First-principles data

Formula, Symmetry, Case, Theory, Remark, Result
Sr2RuSnO6, I4/m, -2.4% uniaxial strain along [100], MACE-MPA-0 (machine-learned potential), not the ground state, average volume per atom 13.1 Å³ per atom
BiAs, P63/mmc, -, WC, doubtful, D(E) averaged from about 0.2 eV below to about 0.2 eV above EF 0.349 states/eV per atom
ZrSnS4, -, 2D slab, GGA-PBEsol, -, ionisation energy 6.50 eV
PdAu, R-3m, +2.4% biaxial strain in the (0001) plane, GGA-PBEsol, -, average volume per atom 16.1 Å³ per atom
SnGeSeTe, Pmm2, -0.75% biaxial strain in the (001) plane, GGA-PBE, -, average volume per atom 29.1 Å³ per atom
BaSrAl8, Cmmm, -, GGA-PBE, without LO-TO splitting, highest phonon wavenumber at q = 0 (without LO–TO splitting) 350 cm-1
RhAuRuAl, Pmmm, at 9 GPa, GGA-PBEsol, -, theoretical VBM–CBM gap 0.00 eV
RuPdGe, P4/nmm, -1.5% biaxial strain in the (001) plane, GGA-PBEsol, -, D(E) averaged from about 0.2 eV below to about 0.2 eV above EF 1.281 states/eV per atom; largest single-site spin moment (m_max) 0.000 μB